We ran B3LYP-D4/C-PCM with 12 explicit outer waters on [SnCl₃]⁻(aq) (trigonal pyramidal, S = 0) and found that its average tin–chlorine bond length is 2.583 angstrom, its number of H-bonds donated to outer-shell waters is 0.00 and its number of hydrogen bonds accepted from outer-sphere water molecules is 6.
When [SnCl₃(OH)₂(H₂O)]⁻(aq) (octahedral, spin multiplicity 1) is calculated with B3LYP-D4/C-PCM with 12 explicit outer waters, the average tin–chlorine bond length is 2.484 angstrom, the average Sn–OH bond length is 2.043 angstrom, the average tin–water bond length is 2.215 angstrom, the number of H-bonds donated to outer-shell waters is 4 and the number of hydrogen bonds accepted from outer-sphere water molecules is 6.
We ran B3LYP-D4/C-PCM with 12 explicit outer waters on aqueous-phase [SnCl(OH)(H₂O)₂] (disphenoidal geometry, multiplicity 1) and found that its average tin–chlorine bond length is 3.035 angstrom, its average Sn–OH bond length is 2.106 angstrom, its average tin–water bond length is 2.425 angstrom, its number of H-bonds donated to outer-shell waters is 5 and its number of hydrogen bonds accepted from outer-sphere water molecules is 6.